Within HISS, Ge on Si's site next to P on Si's site in beta-Si3N4 (P63/m) (net spin 1 μB at charge -2 and 0 μB at charge -3) (remark: it has rearranged away from the named sites; one charge is never the lowest (negative U); the pair isn't bound at some charges; such values missed their lab check) is found to have an emission width at 0 K (hole capture at charge -3) of 0.67 eV.
An Os<sub>Ti</sub> center in antiferrodistortive strontium titanium trioxide (charge +1, spin 3/2, about C1 symmetry, nucleus: O with 1 Os at 1.95 Å, 1 Ti at 1.98 Å and 2 Sr at 2.70 Å, 1.95 Å from the atom with the most spin, mean of 2 alike) was studied in DD-PBE0 on HSE06 geometries (remark: some of the distortion may be the host's own), where its isotropic ¹⁷O hyperfine coupling a equals -1.17 MHz, its axial ¹⁷O hyperfine coupling b (A∥ = a + 2b) equals 3.30 MHz, its quadrupole coupling eQVzz/h of ¹⁷O equals -3.83 MHz and its net spin on the atom (in its Voronoi cell) equals 0.130 electrons.
Within r2SCAN, interstitial Ar in RhSi (Pnma) (most stable site, Ar takes a site of Si and pushes that atom out, Ar next to 4 Rh and 3 Si, host Si displaced off the lattice sites) is found to have a vibrational energy ħω of Ar in the fixed host (lowest of three modes) of 20 meV, a vibrational energy ħω of Ar in the fixed host (middle of three modes) of 34 meV and a vibrational energy ħω of Ar in the fixed host (highest of three modes) of 42 meV.
Within harmonic transition-state theory on r²SCAN+rVV10//rev-vdW-DF2, the elementary step Ti(CH<sub>3</sub>)Cl<sub>3</sub>* + H* → TiCl<sub>3</sub>* + CH<sub>4</sub>* on Si/Ti-terminated Ti<sub>5</sub>Si<sub>3</sub>(0001) (remark: the same calculation in rev-vdW-DF2 missed its lab check on barriers; run without spin, with rev-vdW-DF2's change with spin added; the program warned about an electronic state; a much lower path may exist) is found to have a log10 of the forward rate constant in s⁻¹ (200 °C, per site at unit coverages) of -9.1, a log10 of the forward rate constant in s⁻¹ (300 °C, per site at unit coverages) of -5.2, a log10 of the forward rate constant in s⁻¹ (400 °C, per site at unit coverages) of -2.5 and a log10 of the backward rate constant in s⁻¹ (300 °C, per site at unit coverages) of -6.9.
Within rev-vdW-DF2, an ordered monolayer of the amine C10H6F17N (R-NH2 → RNH2*, R = 1H,1H,2H,2H-perfluorodecyl) on unfunctionalized AlN(10-10) (2.59 molecules per nm², 2 per cell) (remark: this kind of calculation missed its lab check; such changes were mostly too negative; protons moved, so the layer isn't quite the equation's product) is found to have a change in work function on coating (the step in the vacuum level, with no band bending) of -0.57 eV.
Within HSE06, a Se<sub>Te</sub> center in zinc-blende cadmium(II) telluride (with the pure elements as reservoirs) (remark: not checked against measurements) is found to have a formation energy with Fermi level in mid gap of -0.32 eV, a most stable charge with Fermi level in mid gap of 0.00 e and a formation energy with Fermi level at valence band top (charge 0) of -0.32 eV.
a supported Nb_2 cluster on bare NiAl(110) (lowest flat-lying form) was studied in r²SCAN+rVV10, where its shortest Nb-Nb distance within the cluster equals 2.17 Å, its shortest distance to a surface Ni atom equals 2.50 Å, its net Bader charge on the cluster equals 0.09 e, its net Hirshfeld spin moment on the cluster equals 0.0 μB and its adhesion energy against the free cluster frozen in this shape (positive if bound) equals 6.29 eV.
the gas-phase ion-pair formation e⁻ + MgCp(iPr) → MgCp⁻ + iPr⁺ + e⁻ was studied in PBE0-D3(BJ)//ωB97X-D3(BJ) (remark: not checked against measurements), where its thermochemical threshold energy at 0 K equals 8.50 eV.
Within r2SCAN, a V_O–2H complex near the Al<sub>2</sub>O<sub>3</sub>/GaN(0001) interface (4.8 Å into the amorphous Al2O3 from interface 1, the Ga face, (0001), of GaN against Al2O3) (remark: one site in one model; the passivant doesn't stay bonded at the defect; a nearby site is lower; a lower state of another sort isn't counted; the same calculation in HSE06 missed its lab check) is found to have a transition level above valence band of GaN (+4/+2) of 0.16 eV.
an O vacancy with added 2 H near the interface of amorphous Al2O3 on ZnO(11-20) (0.5 Å into the amorphous Al2O3 from interface 1) was studied in HSE06 (remark: one site in one model), where its net spin moment (charge state +1) equals 1 μB and its largest Hirshfeld spin of one atom, on H (charge state +1) equals 0.36 μB.
the aqueous equilibrium [Co(H2O)6]²⁺ + C8H4O4²⁻ ⇌ [Co(C8H4O4)(H2O)5] + H2O (ligand, in any protonation state: phthalate) was studied in r²SCAN-D4/SMD//B3LYP-D4 with 12 explicit outer waters (remark: the same calculation in ωB97M-V/SMD missed its lab check; the method's mean absolute error on like measurements is 2.9 log units), where its log10 of the binding constant at 25 °C equals 3.7.
the (11-20) surface of wurtzite (P63mc) GaN (with water at a chemical potential of -1.0 eV from a free molecule's energy at 0 K, lowest termination found) was studied in r²SCAN+rVV10 (remark: not checked against measurements), where its water coverage equals 10.5 H2O per nm².
The Al<sub>Zr</sub>–Al<sub>Hf</sub> complex in ordered Hf<sub>0.5</sub>Zr<sub>0.5</sub>O<sub>2</sub> (Pc, #7) (polar orthorhombic phase, Hf and Zr in alternate (001) planes, charge -1, spin 1/2, about C1 symmetry, nucleus: Zr with 7 O at 2.01 to 2.40 Å, 2.4 Å from the atom with the most spin) was studied in DD-PBE0 on HSE06 geometries (remark: this charge is never the stable one), where its quadrupole coupling eQVzz/h of ⁹¹Zr equals -51.3 MHz and its net spin on the atom (in its Voronoi cell) equals -0.007 electrons.
An O atom (bonded to 1 Si at 1.71 Å and 2 Hf at 2.11 to 2.17 Å; 3.4 Å from the defect's centre; at the interface) at interstitial H (charge +1; 1.5 Å into the amorphous SiO2 from the interface) in a stack of amorphous SiO<sub>2</sub> with a monoclinic HfO<sub>2</sub>(001) overlayer was studied in HSE06 (remark: one small model of the interface), where its intrinsic-atomic-orbital (IAO) charge of O (ground state) equals -0.83 e.
Within HSE06, the V<sub>As</sub>–Be<sub>Ga</sub> complex in zinc-blende gallium monoarsenide (F-43m, #216) (charge -1, spin 1/2, about Cs symmetry, nucleus: As with 4 Ga at 2.44 to 2.49 Å, 2.49 Å from the atom with the most spin, mean of 2 alike) (remark: this charge is never the stable one; the isotropic part lacks core polarization; in a test radical the isotropic part was over 25% off the all-electron value) is found to have an isotropic ⁷⁵As hyperfine coupling a of 125 MHz and an axial ⁷⁵As hyperfine coupling b (A∥ = a + 2b) of 16.8 MHz.
The F<sub>i</sub>–Mo<sub>In</sub> complex in bixbyite diindium trioxide (Ia-3, #206) (charge +1, spin 1/2, on the In site with 6 O at a mean 2.19 Å, about C1 symmetry, nucleus: In with 6 O at 2.13 to 2.22 Å, 3.42 Å from the atom with the most spin) was studied in DD-PBE0 on HSE06 geometries, where its quadrupole coupling eQVzz/h of ¹¹⁵In equals 191 MHz and its net spin on the atom (in its Voronoi cell) equals 0.005 electrons.
Within RPBE on r²SCAN geometries, Ti migration by the interstitial mechanism in VN (P-6m2) (remark: not checked against measurements; a lower path may be missing) is found to have a migration barrier (within the (001) plane) of 1.19 eV, a solution energy at the highest saddle (against bulk Ti) of 9.60 eV and a migration barrier as a true interstitial, never resting on a host atom's site of 1.17 eV.
Within r²SCAN+rVV10//rev-vdW-DF2, the reaction HCl* → Cl* + H* on Al/Cu-terminated θ-CuAl2(101) (remark: not checked against measurements) is found to have a reaction energy (each species adsorbed separately) of -1.88 eV.
Within HSE06-D3(BJ)//r²SCAN+rVV10, the ligand transfer F* + SiCl4 → Cl* + SiFCl3, which hands Cl to a top Li atom (originally bonded to 5 F) on LiF(100) (1.18 nm² cell) (remark: not checked against measurements) is found to have an adsorption energy before reaction (negative if bound) of -0.65 eV, a reaction energy (from the separated reactants to the separated products) of -0.34 eV, a reaction energy (from the separated reactants to the adsorbed products, before desorption) of -0.90 eV and a desorption energy of the gaseous product of 0.56 eV.
Within r2SCAN, an ordered alloy with Mg substituting for 1 of 16 Ge atoms in germanium (Ge) (Fd-3m, #227) (neutral Ge15Mg cell of symmetry F-43m, in tension along [111], other stresses relaxed) is found to have a transverse strain (along [1-10], at 15% tensile strain) of -2.6 %, a transverse strain (along [1-10], at 17.5% tensile strain) of -2.8 % and a transverse strain (along [1-10], at 20% tensile strain) of -3.0 %.
Within HSE06, Hf<sub>0.5</sub>Zr<sub>0.5</sub>O<sub>2</sub>:Zn,W (6.25 and 6.25 cat%, respectively) in the monoclinic P21/c phase (stress-free, one quasi-random Hf14Zr14Zn2W2O64 cell) (remark: not checked against measurements) is found to have a computed band gap (counting any defect levels) of 4.1 eV.
BaSnO<sub>3</sub> perovskite ((110) film at 0% biaxial strain, space group C2/m, pseudocubic axes a ≤ b) was studied in PBEsol (remark: the same calculation in r2SCAN+rVV10 missed its lab check; its symmetry isn't settled; the gap is narrow, which makes responses unsure; r2SCAN+rVV10 missed a lab check of how strain shifts anatase's soft mode), where its soft-mode share of the ionic permittivity along a equals 0.38 and its soft-mode share of the ionic permittivity along b equals 0.37.
a polar o-phase (Pca21) Hf<sub>0.5</sub>Zr<sub>0.5</sub>O<sub>2</sub> (111) layer between two grounded Rh (111) contacts (6 cation planes thick, ordered alloy, fcc Rh strained to fit the film, abrupt single-domain model, polarization counted from cubic fluorite, with 1/2 O added for each outermost cation at its top interface, at the top electrode) was studied in PBEsol with a finer k-mesh on r²SCAN+rVV10 geometries (remark: the same calculation in r2SCAN+rVV10 missed its lab check; includes any change in the interface's bonding), where its change in the electron barrier on polarization switching (pointing away from the electrode minus toward it) equals -0.18 eV.
An O atom (bonded to 2 Ga and 1 Zn; 3.42 Å from the defect) at an O vacancy holding one H (charge -1; as H on metal; the missing O was bonded to 1 Ga and 2 Zn; nearest metals Zn at 1.5 Å, Zn at 2.1 Å, Ga at 2.7 Å, Ga at 2.9 Å and Ga at 3.4 Å) in amorphous Ga-Zn oxide (Ga:Zn = 1:1) was studied in r2SCAN (remark: such values missed their lab check; a learned potential made the glass; metals trap two of the electrons), where its quadrupole coupling C_Q of ¹⁷O equals 4.82 MHz and its field-gradient asymmetry η equals 0.62.
Within r2SCAN, oxygen vacancy near the Al<sub>2</sub>SiO<sub>5</sub>/GaN(0001) interface (0.8 Å into the amorphous Al2SiO5 from interface 1, the Ga face, (0001), of GaN against Al2SiO5, at a site bonded to 2 Al + 1 Ga) (remark: one site in one model; shallow levels aren't counted; a lower structure may be missing) is found to have a stable charge with the Fermi level at the VBM of GaN of 2 e and a stable charge with the Fermi level at the CBM of GaN of 0.00 e.
the surface reaction CH<sub>3</sub>CH(CH<sub>3</sub>)NCCH<sub>3</sub>_ads → CH<sub>3</sub>CH(CH<sub>3</sub>)NCCH<sub>2</sub>_ads + H_ads on NiSi(010) terminated by both Ni and Si atoms (axis convention b < a < c) was studied in harmonic transition-state theory on r²SCAN+rVV10//rev-vdW-DF2 (remark: the same calculation in rev-vdW-DF2 missed its lab check on barriers), where its log10 of the forward rate constant in s⁻¹ (200 °C) equals 4.4, its log10 of the forward rate constant in s⁻¹ (300 °C) equals 5.8, its log10 of the forward rate constant in s⁻¹ (400 °C) equals 6.9 and its log10 of the backward rate constant in s⁻¹ (300 °C, per site at unit coverages) equals 4.3.
Within r2SCAN, the H<sub>i</sub>–N<sub>O</sub> complex in α-quartz silicon(IV) oxide (net spin 1 μB at charge +1 and 0 μB at charge 0) (remark: from an extrapolated curve; such values missed their lab check) is found to have a relaxation energy (charge +1, from the geometry of charge 0) of 1.03 eV and a Huang Rhys factor (charge +1, from the geometry of charge 0) of 19.
Ta(CH<sub>3</sub>)<sub>3</sub>Cl<sub>2</sub>* dissociation to Ta(CH<sub>3</sub>)<sub>2</sub>Cl<sub>2</sub>* and CH<sub>3</sub>* on the Al-terminated Al<sub>3</sub>Ta(110) surface at a precoverage of 17.9 Ta nm⁻² (1.4 nm² cell) was studied in rev-vdW-DF2 (remark: this method missed its lab check on clean surfaces' barriers; it may split as it lands; DFT didn't follow the whole path; further bonds break past the saddle), where its activation barrier from the adsorbed reactant equals 0.34 eV.
gaseous SbOCl2 (name: dichlorooxoantimony) was studied in binary-encounter-Bethe (BEB) theory on G0W0 levels//ωB97X-D3(BJ) (remark: this method missed its lab check), where its peak total electron-impact ionization cross section equals 12.2 Å².
P on S's site in free-standing monolayer MoS2 (2H) under 2% biaxial compression was studied in dielectric-dependent range-separated hybrid r²SCAN (remark: such values missed their lab check), where its transition level above valence band (0/-1) equals 0.93 eV, its transition level below conduction band (0/-1) equals 2.08 eV and its transition level relative to the vacuum level (0/-1) equals -5.64 eV.
Within PBEsol, the W adatom on the mixed Si–W termination of C11b WSi<sub>2</sub>(103) (ideal cut) (remark: the same calculation in r2SCAN missed its lab check on pure metals' adatoms; its lowest form is W on Si's site plus Si adatom; a lower path may exist; may not be converged with the cell's size; this ideal face wouldn't be stable in equilibrium) is found to have a migration barrier (across [010]) of 1.71 eV, an activation energy of diffusion, formation plus migration (across [010], stoichiometric crystal at 300 °C) of 3.56 eV and a saddle-point energy relative to the unreconstructed defect (across [010]) of 1.30 eV.
F on O's site next to Zr on Y's site in cubic Y2O3 (Ia-3) (charge +1, spin 1/2, on the Y site with 6 O at a mean 2.28 Å, about C1 symmetry, nucleus: Y with 6 O at 2.25 to 2.34 Å, 3.48 Å from the atom with the most spin) was studied in DD-PBE0 on HSE06 geometries (remark: hardly checked against measurements for such a metal; the isotropic part lacks core polarization), where its isotropic ⁸⁹Y hyperfine coupling a equals -7.29 MHz and its axial ⁸⁹Y hyperfine coupling b (A∥ = a + 2b) equals -0.32 MHz.